Calculated properties

crystal, symmetry, system, functional, remark, result, experiment
Y4Ir3Au, P4/mmm, +3% uniaxial strain along [100], r²SCAN, -, lattice constant c 14.12 Å; density 11.26 g/cm³; mean distance to the nearest neighbour 2.974 Å; shortest distance from Y to its first shell of neighbours 2.945 Å; longest distance from Y to its first shell of neighbours 3.499 Å; mean transverse strain -1.248 %, -
schneiderhöhnite (Fe4As5O13), -, -, HSE, not the ground state, net moment 0.86 μB per atom, -
monoclinic MoCrSb4, #8, -1.2% equibiaxial strain in (001), r²SCAN, -, "density of states within about 0.4 eV of the Fermi level 0.386 states/eV per atom; largest spin moment on one atom 3.016 μB; energy relative to the unstrained cell 3.328 meV/atom; mean in-plane stress, positive in tension -2.104 GPa", -
monoclinic BaSrTl4S4, #10, -, N12, doubtful: it includes the strain energy of another functional's geometry, energy of formation -0.94 eV per atom, -
ZnO2, Fm-3m, -, GGA-PBEsol, -, density of states within about 0.2 eV of the Fermi level 1.219 states/eV per atom; mean Fermi velocity 2.883 10⁵ m/s; energy relative to the Pa-3 structure 563.8 meV/atom, -
tetragonal MnAl2, #123, -, r2SCAN+SOC, -, net moment 0.61 μB per atom, -
trigonal CaMgCo2Si2, #164, -, r²SCAN, -, density of states within about 0.2 eV of the Fermi level 0.334 states/eV per atom; spin polarisation near the Fermi level 26.97 %; largest spin moment on one atom 0.623 μB, -
hexagonal YCr3Ni2, #191, -, PET-OMat-S (machine-learned potential), -, lowest optical phonon at the zone centre (negative if imaginary) 81.20 cm⁻¹, -
monoclinic CaMg5Se6, #12, -, GGA-PBEsol, -, mean electron mass 0.34 electron masses, -
Cs2Sc2Bi2S, I4/mmm, -, r2SCAN-L, -, calculated band gap 0.00 eV, -
cubic potassium hexachlorostannate, -, -2% equibiaxial strain in (001), PET-OMat-S (machine-learned potential), -, "energy relative to the unstrained cell 1.432 meV/atom; mean in-plane stress, positive in tension -0.405 GPa", -
orthorhombic BaLuCuS2Se, #63, -, GGA-PBEsol, -, mean electron mass 0.63 electron masses, -
Mg2YAsO6, R3, -, TASK, -, mean electron mass 1.42 electron masses, -
orthorhombic MgPd2, #62, -, r²SCAN, -, density of states within about 0.4 eV of the Fermi level 0.316 states/eV per atom, -
trigonal Co2PdSi2, #156, in the Co2NiSi2 lattice, r²SCAN, -, net moment 0.28 μB per atom, -
CuInGaTe4, P222, -, r²SCAN, -, density of states within about 0.2 eV of the Fermi level 0.563 states/eV per atom, -
trigonal TiSi3NbC5, #156, -, MACE-MPA-0 (machine-learned potential), -, bulk modulus 189 GPa, -
orthorhombic Ga4Al4P5As3, #25, -, GGA-PBEsol, -, static permittivity 12.4, -
MgZn2O3, P3m1, "+2.4% uniaxial strain along [11-20], other dimensions held", GGA-PBEsol, without LO-TO splitting, top optical phonon 590 cm⁻¹, -
monoclinic Ba2LaIrO6, #12, +1% equibiaxial strain in (001), CHGNet 0.3.0 (machine-learned potential), -, "energy relative to the unstrained cell 0.356 meV/atom; mean in-plane stress, positive in tension 0.596 GPa", -
HfZrMoSe6, R3, -, TASK, -, reflectance at 589 nm 35.83 %; refractive index at 193 nm 2.143; extinction coefficient at 193 nm 1.682, -
As4Te5, P21/m, at 1.5 GPa, B3LYP, -, calculated band gap 1.51 eV, -
tetragonal Ga2Te5 (digallium pentatelluride), #87, +1% uniaxial deformation along [100], HSE, -, lattice constant c 6.907 Å; density 5.616 g/cm³; mean distance to the nearest neighbour 2.700 Å; shortest distance from Te to its first shell of neighbours 2.647 Å; longest distance from Te to its first shell of neighbours 3.018 Å, "unstrained Ga2Te5 (tetragonal, I4/m): a = 7.913, c = 6.848 Å, density = 5.85 g/cm³ (single crystal, directly measured density)"
Fr2PdF5, P4/mmm, +0.5% biaxial strain in the (001) plane, r²SCAN, -, lattice constant a 6.578 Å; lattice constant c 4.319 Å; density 5.752 g/cm³; mean distance to the nearest neighbour 2.298 Å; shortest distance from Pd to its first shell of neighbours 1.968 Å; longest distance from Pd to its first shell of neighbours 2.160 Å, -
orthorhombic SrV2O4, #63, in the CaV2O4 lattice, PBEsol+DMFT, -, largest lasting moment of a d shell in the paramagnet 0.804 μB; largest instantaneous moment of a d shell 1.767 μB; mass enhancement of the quasiparticles 2.295, -
monoclinic Be2Ge2P3As, #5, -, HSE, -, calculated band gap 1.49 eV, -
orthorhombic Fe3Co, #71, -, MEAM (force field), without LO-TO splitting, top optical phonon 306 cm⁻¹, -
monoclinic TaNb2Co2Al7, #8, -1.5% uniaxial deformation along [010], GGA-PBEsol, -, "density of states within about 0.4 eV of the Fermi level 0.664 states/eV per atom; energy relative to the unstrained cell 3.334 meV/atom; uniaxial stress, positive in tension -4.705 GPa", -
tetragonal CoAuSn, #139, at 3 GPa, r²SCAN, -, volume 16.7 Å³ per atom, -
rhombohedral CoAuSn6, #148, -, r²SCAN, -, energy of formation 0.11 eV per atom, -
trigonal HfTiSe2Te2, #164, -, LDA (VWN), doubtful, density of states within about 0.2 eV of the Fermi level 0.475 states/eV per atom, -
rhombohedral HgMoF6, #148, -, GGA-PBEsol, -, volume 19.7 Å³ per atom, -